Simulation summary

Within LDA against the same mixture relaxed again, ScCuSb (space group P3m1) (compare: mixture) is found to have an energy in LDA above the mixture of its competing phases of 30 meV per atom.

Within LDA against the same mixture relaxed again, LiYTe5 (space group Cmcm, orthorhombic) (compare: mixture) is found to have an energy in LDA above the mixture of its competing phases of 73 meV per atom.

LaCeO2 (space group P-6m2, hexagonal) (compare: mixture) was studied in LDA against the same mixture relaxed again, where its energy in LDA above the mixture of its competing phases equals 179 meV per atom.

Within LDA against the same mixture relaxed again, V48Ga15BC16 (space group Pmm2, orthorhombic) (compare: mixture) is found to have an energy in LDA above the mixture of its competing phases of -2 meV per atom.

NiP (space group Pbca, orthorhombic) (compare: mixture) was studied in LDA against the same mixture relaxed again, where its energy in LDA above the mixture of its competing phases equals 19 meV per atom.